compound & space group & system & theory & result \\
\hline
YbBe$_2$H$_6$ & P$\bar{1}$ & - & DFT (r2SCAN) & 5d-projected local density of states at the Fermi level per eV per ytterbium atom 0.003; 4f-projected local density of states at the Fermi level per eV per ytterbium atom 0.43; 1s-projected local density of states at the Fermi level per eV per hydrogen atom 0.001 \\
La$_2$CoGaC & P4/mmm & - & DFT (r2SCAN) & bare Drude plasma energy 2.61 eV; smallest eigenvalue of the unscreened plasma frequency tensor 2.41 eV; first (lowest) plasmon energy 13.17 eV; −ε$_1$/ε$_2$ at 633 nm 0.45; percentage of solar radiation absorbed by an opaque slab 40 %; visible transmittance T$_{vis}$ at a film thickness of 10 nm 31 % \\
Ca$_3$ReH$_7$ & P6$_3$/mmc & - & r2SCAN shifted to the HSE06 gap & theoretical absorption onset relative to the band gap 0.28 eV; threshold energy for direct absorption of 10 per micrometer 3.04 eV; 589 nm absorption coefficient due to k-conserving transitions 0.00 per μm; ideal solar conversion efficiency of a 0.5 micron thick PV cell without phonon-assisted absorption 9.3 % \\
ordered Ca$_3$As$_{1.5}$P$_{0.5}$ & P2$_1$/c & - & r2SCAN+rVV10 & ⟨q$_{Bader}$⟩(Ca) 1.41 e; ⟨q$_{Bader}$⟩(As) -2.11 e; ⟨q$_{Bader}$⟩(P) -2.14 e \\
TlRuTeO$_6$ & P312 & - & DFT (r2SCAN) & atomic volume 16.1 Å^3/atom \\
Sc$_2$RhSi & Amm2 & - & DFT (r2SCAN) & ΔH$_f$ -0.88 eV per atom \\
CsAgP$_2$O$_6$ & P2$_1$/c & - & DFT (r2SCAN) & mean Bader basin volume V$_{Bader}$ of Cs 35.0 Å³; mean Bader basin volume V$_{Bader}$ of Ag 22.0 Å³; mean Bader basin volume V$_{Bader}$ of P 3.0 Å³; mean Bader basin volume V$_{Bader}$ of O 16.5 Å³ \\
Ca$_2$Pt$_4$ZnGa$_3$ & P$\bar{4}$m2 & - & DFT (r2SCAN) & DOS at E$_F$ with SOC 0.36 per eV per atom \\
MgSn$_4$ & I4/mmm & - & DFT (r2SCAN) & bulk modulus K 45 GPa \\
InIrO$_4$ & P2/c & - & DFT (r2SCAN) & 2p orbital population per O atom (occupied states) 4.8; occupied O 2p band center relative to the Fermi level -4.17 eV \\
PuIClF & R3m & - & r2SCAN+rVV10 & effective mass of holes in the a–b plane 14 m0 \\
V$_4$Cr$_3$Ru$_2$ & P$\bar{3}$m1 & Mössbauer hyperfine parameters of 99Ru & DFT (r2SCAN) & Ru Mössbauer isomer shift with respect to ruthenium metal 0.23 mm/s; quadrupole coupling eQV_zz at the Ru site 0.00 mm/s; ruthenium electric field gradient (V$_{zz}$) -0.028 ×10²¹ V/m²; EFG asymmetry parameter η at the Ru site 0.00 \\
ThAu$_2$Al$_2$ & P4/nmm & - & DFT (r2SCAN) & interband ε$_2$ at 0.5 eV 39; interband ε$_2$ at 0.75 eV 29; interband ε$_2$ at 1 eV 28; interband ε$_2$ at 1.25 eV 22; interband ε$_2$ at 1.5 eV 19; interband ε$_2$ at 2 eV 21 \\
Sc$_3$TiCu$_4$ & P4/mmm & - & DFT (r2SCAN) & 3d-projected local density of states at the Fermi level per eV per scandium atom 0.70; 3d-projected local density of states at the Fermi level per eV per titanium atom 1.04; 3d-projected local density of states at the Fermi level per eV per copper atom 0.096 \\
KCdNpBr$_6$ & P$\bar{3}$1c & - & r2SCAN+U & potassium electric field gradient (V$_{zz}$) -0.22 ×10²¹ V/m²; EFG asymmetry parameter η at the K site 0.41; K quadrupolar coupling magnitude 0.319 MHz; highest nuclear quadrupole resonance frequency of potassium 0.164 MHz; cadmium electric field gradient (V$_{zz}$) -0.45 ×10²¹ V/m²; EFG asymmetry parameter η at the Cd site 0.83 \\
Dy$_2$B$_4$C & Immm & - & DFT (r2SCAN) & ε$_1$ at 633 nm -2.0; imaginary part of the dielectric constant at a wavelength of 633 nm 12 \\
Pd₈Mn₂Y & No. 12 & - & DFT (r2SCAN) & ΔH$_f$ -0.53 eV per atom \\
Sr$_5$Ca$_3$Co$_6$Fe$_2$O$_{24}$ & P1 & - & r2SCAN+U & ΔH$_f$ -1.96 eV per atom \\
NiGe$_{64}$ & R$\bar{3}$m & - & DFT (r2SCAN) & energy above hull (E$_{hull}$) 29 meV atom⁻¹; E$_{coh}$ per atom 3.87 eV per atom; mass per unit volume 5.32 g/cm^3 \\
Sc$_3$Pt$_4$Al & P4/mmm & - & DFT (r2SCAN) & optical reflectivity R at 450 nm 36 %; optical reflectivity R at 550 nm 57 %; optical reflectivity R at 633 nm 59 %; optical reflectivity R at 650 nm 61 % \\
SrAg$_2$TeSe$_4$ & Imma & - & r2SCAN+rVV10 & 4d orbital population per Ag atom (occupied states) 9.8; occupied Ag 4d band center relative to the Fermi level -3.64 eV; 5s orbital population per Te atom (occupied states) 2.0; occupied Te 5s band center relative to the Fermi level -11.85 eV; 5p orbital population per Te atom (occupied states) 3.3; 4p orbital population per Se atom (occupied states) 4.8 \\
TiV$_3$Ge$_2$C$_2$ & P3m1 & - & DFT (r2SCAN) & nearest-neighbour V–C distance 2.04 Å; nearest-neighbour Ti–C distance 2.10 Å; nearest-neighbour V–Ge distance 2.60 Å \\
ferrous fluoborate & C2/m & - & r2SCAN+U+rVV10 & T$_{MF}$ 1.4 K; Curie-Weiss temperature θ$_{CW}$ -1.3 K; magnon energy bandwidth 0.19 meV; maximum spin wave speed c$_{max}$ 0.13 km s⁻¹; magnon velocity (minimum) 0.01 km s⁻¹ \\
BaTcO$_4$Br & C2/m & - & r2SCAN + spin-orbit coupling & spin-splitting energy ΔE (VB) 0.00 meV; valence-band spin-splitting coefficient α 0.00 eV Å; spin splitting Δ$_{CB}$ 0.00 meV; conduction-band spin-splitting coefficient α 0.00 eV Å \\
Sc₂EuO₄ & No. 227 & - & DFT (r2SCAN) & ΔH$_f$ -3.61 eV per atom \\
Cd4TeSe3 & Pmm2 & - & r2SCAN + spin-orbit coupling & SOC-induced split-off energy of the valence band 0.50 eV; spin-splitting energy ΔE (VB) 0.00 meV; valence-band spin-splitting coefficient α 0.11 eV Å; spin splitting Δ$_{CB}$ 0.00 meV \\
Cu$_3$Zn(OH)$_6$Cl$_2$ & R$\bar{3}$m & - & r2SCAN+U & mean Cu spin magnetic moment including the spin polarization it induces 1 μB \\
ordered Zr$_{0.5}$Ti$_{1.5}$Se$_3$ & R$\bar{3}$ & - & DFT (r2SCAN) & D(E$_F$) 0.43 per eV per atom \\
Zr$_2$Mo$_3$Si$_4$ & Pnma & - & DFT (r2SCAN) & mean Bader basin volume V$_{Bader}$ of Zr 13.8 Å³; mean Bader basin volume V$_{Bader}$ of Mo 15.8 Å³; mean Bader basin volume V$_{Bader}$ of Si 16.3 Å³ \\
SrPd & P6$_3$/mmc & - & DFT (r2SCAN) & interband ε$_2$ at 3 eV 6.9; interband ε$_2$ at 5 eV 4.2 \\
BaPt$_2$P$_3$ & P2$_1$/c & - & hybrid DFT (HSE06) & theoretical direct gap E$_g$^dir 0.87 eV; theoretical band-gap energy (incl. SOC) 0.46 eV; theoretical lowest direct bandgap including spin-orbit interaction 0.88 eV \\
Ba$_4$GeBi$_4$ & P4$_2$/nmc & - & r2SCAN+rVV10 & Ge quadrupolar coupling magnitude 1.30 MHz; highest nuclear quadrupole resonance frequency of germanium 0.217 MHz; bismuth electric field gradient (V$_{zz}$) 97.2 ×10²¹ V/m²; EFG asymmetry parameter η at the Bi site 0.21; Bi quadrupolar coupling magnitude 992 MHz; highest nuclear quadrupole resonance frequency of bismuth 165 MHz \\